Simulation summary

| crystal | space group | functional | result |
|---|---|---|---|
| AsLa2Ni3 | Fmmm | r²SCAN | La 5d PDOS at EF (states/eV/La atom) 0.48; La 4f PDOS at EF (states/eV/La atom) 0.047; Ni 3d PDOS at EF (states/eV/Ni atom) 0.45; As 4s PDOS at EF (states/eV/As atom) 0.015; As 4p PDOS at EF (states/eV/As atom) 0.24 |
| MgTaTeO6 | P-31c | r²SCAN | Ta 5d PDOS at EF (states/eV/Ta atom) 0.10; Te 5s PDOS at EF (states/eV/Te atom) 0.17; Te 5p PDOS at EF (states/eV/Te atom) 0.001; O 2p PDOS at EF (states/eV/O atom) 0.051 |
| Ag3BaS3 | P63/m | r2SCAN+rVV10 | Ag 4d PDOS at EF (states/eV/Ag atom) 0.28; Ba 5d PDOS at EF (states/eV/Ba atom) 0.098; S 3p PDOS at EF (states/eV/S atom) 0.60 |
| Co4Ir | Imma | r²SCAN | Co 3d PDOS at EF (states/eV/Co atom) 0.66; Ir 5d PDOS at EF (states/eV/Ir atom) 0.38 |